DFT results

ordered In0.2Al0.8Sb (R3m, No. 160), (11-20) surface plane, 4.4 Å film by LDA (remark: doubtful: it includes the strain energy of another functional's geometry) → surface energy per unit area 0.56 J m⁻²